Computed values

compound  method  remark  nearest N neighbor distance at the minimum-energy binding site [Å]  zad − z_top(clean) at the lowest-energy site [Å]  Bader charge in the ground-state adsorption site [e]  absolute Hirshfeld spin moment of the adatom at its most stable site [Bohr magnetons]
one yttrium atom adsorbed on the bare (0001) face of β-phase Si₃N₄  r²SCAN+rVV10  the adatom is metastable, as it's lower once it enters or rearranges the surface; the surface is metastable, as it has a lower form  2.28  0.70  1.98  0.16